GFN1-xTB (tight binding) predicts that a two-dimensional structure of WMoS₃Se (+1.6% uniaxial strain in its plane, at right angles to a shortest lattice vector) has a reciprocal of the direction-averaged inverse hole effective mass of 1.348 m0, an energy relative to the unstrained structure of 2.204 meV per atom and a uniaxial stress as force per unit width (positive for tension) of 1.418 N/m. PBE gives cubic Ba₂AgSb (Fm3̄m) (+1% biaxial strain in the (110) plane, other dimensions held) (remark: doubtful: the gap is so narrow that the bands may be inverted) a reciprocal of the direction-averaged inverse hole effective mass of 0.216 m0. GLLB-SC predicts that zinc-blende ZnS (F4̄3m) (+2.4% biaxial strain in the (001) plane) has a reciprocal of the direction-averaged inverse hole effective mass of 0.409 m0. As measured, unstrained ZnS (zincblende, F-43m) has a hole mass of 0.59 m_e (300 K). revTPSS predicts that Sc3InN4 (C2/m) (-1.5% biaxial strain in the (001) plane) has a reciprocal of the direction-averaged inverse hole effective mass of 0.408 m0.